* ordered In₀.₅Sc₀.₅N [P4̄m2], at the lattice parameters of InGaN₂: GW (G0W0 from PBE) calculated band gap 2.4 eV